Calculations on KTl2IrCl8 [P2/m] with r2SCAN+rVV10 yield a shortest Ir–Cl distance of 2.30 Å, a shortest Tl–Cl distance of 2.82 Å and a shortest K–Cl distance of 3.18 Å.